NiAl (CsCl prototype), Σ5 (310)[001] symmetric tilt GB, Ru on Ni site, Ni substitutional site, 2.0 Å off the boundary plane, 1 solute/0.78 nm²; r²SCAN (remark: not checked against measurements); segregation energy relative to a substitutional site in bulk NiAl (negative = favorable segregation): 0.02 eV